Calculated properties

ZrGeC2 (space group P3m1, trigonal) by GLLB-SC -> calculated minimum direct band gap 2.420 eV
HgAgPSe4 (space group Pc, monoclinic) by PET-OMAD-S+D3(BJ) (machine-learned potential) -> volume 22.6 Å3/atom
PbAlLa2 (space group Amm2, orthorhombic) by MACE-MPA-0 (machine-learned potential) -> ΔEf -0.49 eV atom⁻¹
IrPdCuGa (space group F-43m), -2% biaxial strain in the (001) plane by HSE -> calculated E_gap 0.00 eV
Ag2PtCuAl2 (space group C2) by PET-OMat-S (machine-learned potential) -> lowest zone-center optical phonon frequency (negative if imaginary) 35.91 cm-1
ZnZrTi2 (space group P4mm, tetragonal) by r²SCAN -> ρ 5.859 g/cm³, avg. NN distance rNN 2.815 Å, lattice parameter a 3.043 Å, unit-cell edge length c 7.724 Å, d_avg (Ti site to first-shell neighbours) 2.958 Å
Cd2AgZr (space group P4/mmm, tetragonal) by MACE-MPA-0 (machine-learned potential) -> bulk modulus K 68 GPa
Al3PAs2 (space group I-4m2, tetragonal), at 3 GPa by HSE -> calculated minimum direct band gap 2.502 eV